Calculated properties

compound  space group  system  theory  remark  electron band mass [m_0]
monoclinic KCuH2O2  C2  at 2.5 gigapascals  GGA-PBEsol  -  0.81
triclinic In2Ga3AsN4  P1  uniaxial strain ε = +1.6% along [001]  r2SCAN meta-GGA  -  0.06
alpha-PbO2-type GeO2  -  -  GGA-PBEsol  -  0.18
orthorhombic ordered Hf0.25Ti0.75O2  Immm  uniaxial strain ε = +0.75% along [010]  GGA-PBE  doubtful  1.06
KAgTe  P4/nmm  -  SCAN  -  0.16
orthorhombic Sc2GaAlN4  Imm2  -  r2SCAN meta-GGA  doubtful  0.32
MgCdZn2S4  P3m1  +1.5% uniaxial strain along [11-20]  PBE+D3(BJ)+U  -  0.20
cubic BaCaFeH6  F-43m  -  GGA-PBE  -  1.38
BaSrIn2O5  Cc  +1% uniaxial strain along [100]  GGA-PBE  -  0.27
orthorhombic LaOH  Fddd  at 12 gigapascals  GGA-PBE  -  0.52
SnPtS4  C2/m  +1% biaxial strain in the (100) plane  PBE+D3(BJ)  -  0.40
Cd3ZnSe4  P3m1  -0.75% biaxial strain in the (0001) plane  PBE+D3(BJ)  -  0.07